Task: estimate the HSE06 result for KIrS2 (space group No. 160) (uniaxial strain ∥ [0001]: +3%).
Answer: volume 20.5 Å³ per atom